compound; space group; functional; remark; mixing energy relative to Cu and Pt in the Fm3̄m structure [meV per atom]
PtCu; P4/mmm, tetragonal; MACE-MPA-0 (machine-learned potential); doubtful: the cell and its end members may not have kept one structure; -137.6